Calculations on the reaction Sn* + 4 F* + 4 NH3(g) → Sn vacancy + Sn(NH2)4(g) + 4 HF(g) at a top Sn atom (originally bonded to 6 F) on (001) SnF4 surface (cell area 1.65 nm²) with RPBE//r2SCAN+rVV10 (remark: r2SCAN+rVV10 missed its lab check on which materials etch) yield a total reaction energy per atom removed of 3.76 eV.

Calculations on the etch reaction LaCl3(s) + 3 HI(g) → LaI3(g) + 3 HCl(g) of periodic bulk crystal of LaCl3 in P63/m with RPBE//r2SCAN+rVV10 (remark: only r2SCAN+rVV10 has a lab check's verdict) yield a total reaction energy per atom removed of 1.65 eV.

With r2SCAN+rVV10, we obtain for the reaction Ga* + 3 F* + 3 Zn(C2H5)2(g) → Ga vacancy + Ga(C2H5)3(g) + 3 ZnF(C2H5)(g) at a top Ga atom (originally bonded to 5 F) on amorphous GaF3 (1.39 nm² cell) (remark: this method missed its lab check on which materials etch; one site of one small amorphous model) a total reaction energy per atom removed of 2.35 eV.